{"compound": "C2H6Zn", "space_group": "#14", "system": "at 1 GPa", "method": "HSE06+D3", "maximum first-shell bond length around hydrogen [angstrom]": 1.093, "dilatation ΔV/V [%]": -9.971}
{"compound": "C28H22O2S4", "space_group": "P21/c", "system": "at 1 GPa", "method": "r2SCAN+D3(BJ)", "maximum first-shell bond length around hydrogen [angstrom]": 1.090}
{"compound": "C4H6Cl10Si4", "space_group": "#2", "method": "r2SCAN+D3(BJ)", "maximum first-shell bond length around hydrogen [angstrom]": 1.101}
{"compound": "C16H10ZnN4O2", "space_group": "#2", "system": "-1.2% uniaxial strain along [100]", "method": "HSE06+D3", "maximum first-shell bond length around hydrogen [angstrom]": 1.086, "average transverse strain [%]": 0.574}
{"compound": "C3H3IO2", "space_group": "#64", "system": "at 2 GPa", "method": "r2SCAN+D3(BJ)", "maximum first-shell bond length around hydrogen [angstrom]": 1.083, "dilatation ΔV/V [%]": -11.75}
{"compound": "C4H6O2", "space_group": "#43", "system": "at 4 GPa", "method": "HSE06+D3", "maximum first-shell bond length around hydrogen [angstrom]": 1.090, "dilatation ΔV/V [%]": -15.26}
{"compound": "C16H4F10N4", "space_group": "P-1", "system": "at 1 GPa", "method": "r2SCAN+D3(BJ)", "maximum first-shell bond length around hydrogen [angstrom]": 1.084, "dilatation ΔV/V [%]": -5.653}
{"compound": "CH8N4O4S", "space_group": "#2", "system": "at 0.5 GPa", "method": "r2SCAN+D3(BJ)", "maximum first-shell bond length around hydrogen [angstrom]": 1.050, "dilatation ΔV/V [%]": -3.344}
{"compound": "C3H5N5", "space_group": "#14", "system": "at 4 GPa", "method": "r2SCAN+D3(BJ)", "maximum first-shell bond length around hydrogen [angstrom]": 1.086, "dilatation ΔV/V [%]": -15.60}
{"compound": "C20H8N2S4", "space_group": "#14", "system": "at 0.5 GPa", "method": "HSE06+D3", "maximum first-shell bond length around hydrogen [angstrom]": 1.081, "dilatation ΔV/V [%]": -3.908}
{"compound": "C6H8As2", "space_group": "P21/c", "system": "at 4 GPa", "method": "r2SCAN+D3(BJ)", "maximum first-shell bond length around hydrogen [angstrom]": 1.091, "dilatation ΔV/V [%]": -17.12}
{"compound": "C14H12Br4", "space_group": "P-1", "system": "at 1 GPa", "method": "HSE06+D3", "maximum first-shell bond length around hydrogen [angstrom]": 1.086, "dilatation ΔV/V [%]": -7.758}
{"compound": "C8H18N2O4", "space_group": "#12", "system": "at 4.5 GPa", "method": "r2SCAN+D3(BJ)", "maximum first-shell bond length around hydrogen [angstrom]": 1.089, "dilatation ΔV/V [%]": -15.70}
{"compound": "Br1 Cl1 F1 H3 Pb1", "space_group": "#62", "method": "r2SCAN+D3(BJ)", "maximum first-shell bond length around hydrogen [angstrom]": 1.742}
{"compound": "C4H5NO4S", "space_group": "#2", "system": "+1% biaxial strain in the (100) plane", "method": "r2SCAN+D3(BJ)", "maximum first-shell bond length around hydrogen [angstrom]": 1.092, "lattice strain perpendicular to the (100) planes [%]": -1.163}
{"compound": "C20H10N4S2", "space_group": "#2", "system": "at 1 GPa", "method": "r2SCAN+D3(BJ)", "maximum first-shell bond length around hydrogen [angstrom]": 1.081, "dilatation ΔV/V [%]": -6.064}
{"compound": "C3H5N3O4", "space_group": "#9", "method": "r2SCAN+D3(BJ)", "maximum first-shell bond length around hydrogen [angstrom]": 1.076}
{"compound": "C28H18N2O2", "space_group": "#14", "system": "at 6 GPa", "method": "r2SCAN+D3(BJ)", "maximum first-shell bond length around hydrogen [angstrom]": 1.080, "dilatation ΔV/V [%]": -18.38}
{"compound": "C4HN5", "space_group": "#14", "system": "+1% uniaxial strain along [100]", "method": "r2SCAN+D3(BJ)", "maximum first-shell bond length around hydrogen [angstrom]": 1.023}
{"compound": "C4H2N4S4", "space_group": "#15", "system": "at 3 GPa", "method": "HSE06+D3", "maximum first-shell bond length around hydrogen [angstrom]": 1.082, "dilatation ΔV/V [%]": -16.15}
{"compound": "C5H11NO5", "space_group": "#9", "method": "HSE06+D3", "maximum first-shell bond length around hydrogen [angstrom]": 1.092}
{"compound": "C6H11AuCl2S3", "space_group": "#19", "system": "+1% uniaxial strain along [001]", "method": "HSE06+D3", "maximum first-shell bond length around hydrogen [angstrom]": 1.095}
{"compound": "C26H34N4", "space_group": "#2", "method": "HSE06+D3", "maximum first-shell bond length around hydrogen [angstrom]": 1.106}
{"compound": "C6H5I2N", "space_group": "#19", "method": "r2SCAN+D3(BJ)", "maximum first-shell bond length around hydrogen [angstrom]": 1.084}
{"compound": "C18H4F4N4S4", "space_group": "#2", "system": "at 3 GPa", "method": "HSE06+D3", "maximum first-shell bond length around hydrogen [angstrom]": 1.080, "dilatation ΔV/V [%]": -14.47}
{"compound": "H2 K1 O3 P1 S1", "space_group": "#8", "system": "+2% biaxial strain in the (001) plane", "method": "PBEsol", "maximum first-shell bond length around hydrogen [angstrom]": 1.051, "lattice strain perpendicular to the (001) planes [%]": -0.945}
{"compound": "C4H10Br2CuN10", "space_group": "P-1", "method": "r2SCAN+D3(BJ)", "maximum first-shell bond length around hydrogen [angstrom]": 1.089}
{"compound": "C10H2Cl2O2S2", "space_group": "#14", "system": "at 4 GPa", "method": "r2SCAN+D3(BJ)", "maximum first-shell bond length around hydrogen [angstrom]": 1.077, "dilatation ΔV/V [%]": -15.65}
{"compound": "C20H16Br4FeS8Se8", "space_group": "#2", "system": "+0.5% uniaxial strain along [010]", "method": "rVV10", "maximum first-shell bond length around hydrogen [angstrom]": 1.100}
{"compound": "LiH2I", "space_group": "P21/m", "system": "+0.75% biaxial strain in the (001) plane", "method": "rev-vdW-DF2", "maximum first-shell bond length around hydrogen [angstrom]": 0.766, "lattice strain perpendicular to the (001) planes [%]": -1.297}
{"compound": "C3H3BrO2", "space_group": "Cmc21", "system": "at 1 GPa", "method": "HSE06+D3", "maximum first-shell bond length around hydrogen [angstrom]": 1.099, "dilatation ΔV/V [%]": -6.763}
{"compound": "C4H6I2N2Zn", "space_group": "#63", "system": "at 0.5 GPa", "method": "r2SCAN+D3(BJ)", "maximum first-shell bond length around hydrogen [angstrom]": 1.091, "dilatation ΔV/V [%]": -4.884}